Ta2Pd5Ir5 in P2/m (1 + 1 superlattice) was studied in r²SCAN, where its crystal density equals 17.27 g/cm3, its mean nearest-neighbour distance equals 2.726 Å, its cell length a equals 5.516 Å, its b lattice parameter equals 3.893 Å, its cell length c equals 8.743 Å and its conventional unit-cell parameter β equals 108.2 deg.